Calculated properties

crystal & symmetry & case & theory & remark & formation energy per atom [eV atom⁻¹] & experiment \\
\hline
TaSn2Se6 & P-3m1 & - & optB88-vdW & - & -0.42 & - \\
PtTi2Zn & P4mm, #99 & - & revPBE & - & -0.58 & - \\
Br3I3Zr2 & Pm, #6 & - & PET-OMat-S+D3(BJ) (machine-learned potential) & - & -1.48 & - \\
Al2AsB2N3 & Pmm2, #25 & - & rVV10 & - & -0.45 & - \\
KO6ScZr2 & Amm2, #38 & - & LAK & - & -3.38 & - \\
AsBi7S4 & P3m1, #156 & - & WC & doubtful: it includes the strain energy of another functional's geometry & -0.18 & - \\
HfTiW2Mo2 & Imm2 & - & PET-MAD-S 1.6 (machine-learned potential) & - & -0.08 & - \\
Cr3SbF12 & Im-3m & - & PBE+U & - & -2.90 & - \\
CuS2 & Pa-3 & started as P21 & PBE+D3(BJ) & - & -0.25 & - \\
Ca5O6Zn & Amm2, #38 & - & DFT-r2SCAN & - & -2.82 & - \\
MgZnSSe & R3m & - & DFT (LDA) & doubtful: it includes the strain energy of another functional's geometry & -1.05 & - \\
HfSi8Ti3 & C222, #21 & - & DFT-PBEsol & - & -0.64 & - \\
Bi2GaInO6 & P-6m2 & - & DFT-PBE & - & -1.25 & - \\
PbSiSn & C2/m, #12 & - & DFT-PBEsol & - & 0.24 & - \\
BaHg10Sr & P6/mmm, #191 & - & revTPSS & doubtful: it includes the strain energy of another functional's geometry & -0.27 & - \\
Hf3Te10V2 & P-3m1, #164 & - & DFT (LDA) & doubtful: it includes the strain energy of another functional's geometry & -0.58 & - \\
BiAs & F-43m & - & DFT-PBE & - & 0.23 & - \\
NbAlN & P31m & - & DFT-PBE & - & -0.55 & - \\
SrAlGe & P-6m2 & - & PET-OMat-S (machine-learned potential) & - & -0.47 & - \\
HgSe6Zn5 & Pm, #6 & - & DFT (LDA) & - & -0.49 & - \\
Ga8Se5S3 & P3m1 & - & PBE+D3 & doubtful: it includes the strain energy of another functional's geometry & -0.66 & - \\
Sb2SeSn2Te4 & Cm, #8 & - & DFT-PBE & - & -0.18 & - \\
CoGe8Ni3 & P4/mmm, #123 & - & DFT (LDA) & - & -0.25 & - \\
CoGeNiSi & P21, #4 & - & DFT-PBEsol & - & -0.43 & - \\
Au2Ga2Se3Te & P3m1, #156 & - & PBE+D3(BJ) & - & -0.06 & - \\
CuPd5Sn6 & P-3m1, #164 & - & DFT (LDA) & - & -0.48 & - \\
LiTaO3 (lithium metatantalate) & Cmcm, #63 & - & MACE-MPA-0+D3(BJ) (machine-learned potential) & - & -2.70 & LiTaO3 (hexagonal, R3c): formation enthalpy -1419.2 kJ/mol (298 K) \\
SnWO5 & I4mm & - & r2SCAN+D3(BJ) & - & -1.85 & - \\
ScAlO3 & R3c & - & DFT-PBE & - & -3.23 & - \\
MoN4Ti2V & Cm, #8 & - & PET-MAD-S 1.6 (machine-learned potential) & - & -1.39 & - \\
BiH2NbO6 & R-3, #148 & - & DFT-PBEsol & - & -1.38 & - \\
Mg2S6ScTa & Fm-3m, #225 & - & DFT-PBEsol & doubtful: it includes the strain energy of another functional's geometry & -0.76 & - \\